Simulation summary

Crystal	Symmetry	Case	Theory	Remark	Result
Sr2OS	R-3m	(11-20) surface, 7.9 Å film	PBE	-	average distance from each atom to its closest neighbor 2.503 Å; film thickness measured between the outermost atomic centers 6.957 Å; shortest nearest-neighbor distance 2.359 Å
Pb2Ag5O6	P-31m	tin atom occupying a lead lattice site, 1/4 substitution	PBE	-	density of states N(E) averaged over approximately EF ± 0.4 eV 0.126 states/eV per atom
FeLiAs	P4/nmm	neutral lithium vacancy, 24-atom supercell	PBE	-	density of states N(E) averaged over approximately EF ± 0.4 eV 0.624 states/eV per atom; spin polarization near EF -32.31 %; net spin magnetization integrated over the cell 3.107 μ_B; maximum site-projected spin moment 0.826 μ_B
PbCa2F6	P-3m1	(10-10) surface, 10.3 Å film	PBEsol+D3(BJ)	-	E_vac − E_VBM 6.5 eV
(110)-oriented Au4V surface	I4/m	4.6 Å thick	PBEsol	-	magnetization M 0.5 Bohr magnetons per atom
MoWTaN3	R3	neutral molybdenum vacancy, 24-atom supercell	r2SCAN	-	density of states N(E) averaged over approximately EF ± 0.4 eV 0.251 states/eV per atom
Ge3Si3N8	P31c	Sn substituting for Si, 1 in 6	PBE	-	substitution energy 4.0 eV
SnTiS2Se2	P3m1	tantalum atom occupying a titanium lattice site, 1/4 substitution	optB86b-vdW	doubtful: it includes the strain energy of another functional's geometry	substitution energy 0.9 eV
(010)-oriented α-LiBO2 surface	-	10.9 Å thick	r2SCAN	-	electron affinity χ 0.7 eV
hexagonal Pd2Ge	P-62m	(10-10) surface, 17.3 Å film	PBEsol	-	specific surface energy 1.5 J/m^2
NbTiO4	I-4m2	-	PBEsol	-	V/N 12 Å^3/atom
Zr2Hf2CN3	R-3m	boron atom occupying a nitrogen lattice site (next to 3 Hf and 3 Zr), 1/12 substitution	PBE	-	density of states N(E) averaged over approximately EF ± 0.4 eV 0.283 states/eV per atom